Within PBE, LaCoP (space group P213) is found to have a unit-cell parameter a of 6.092 Å.

Within GW (G0W0 from PBEsol), AlB2N3 (space group P63mc) (-0.5% biaxial strain in the (0001) plane) is found to have a computed minimum direct band gap of 6.622 eV.

Within SevenNet-l3i5 (machine-learned potential), orthorhombic BiHf₂KO₆ (space group Amm2, no. 38) is found to have an average volume per atom of 14 A^3/atom.

Within AM05, tetragonal CeCu₂Ge₂ (space group I4/mmm, no. 139) is found to have an average volume per atom of 17 A^3/atom.

Within PBE+U, Gd2ErFeSi3 (space group Cmcm) (remark: 4f levels left out) is found to have a computed band gap on the k-point mesh, which may exceed the true gap (0 if below 0.1 eV) of 0.00 eV.

tetragonal Al₂LaO₆Sc (space group P4/mmm, no. 123) (at 15 GPa) was studied in PBE0, where its computed minimum direct band gap equals 4.920 eV.

cubic HfO₆Pb₂Ti (space group Fm3̄m, no. 225) was studied in PBEsol, where its formation energy per atom equals -2.5 eV atom⁻¹.

monoclinic AlIn₃N₄ (space group Cm, no. 8) (-2.25% biaxial strain in the (010) plane, other dimensions held) was studied in r2SCAN, where its mean NN distance equals 1.992 Å, its min. N–1NN distance equals 1.876 Å and its d_max from N to its first coordination shell equals 2.188 Å.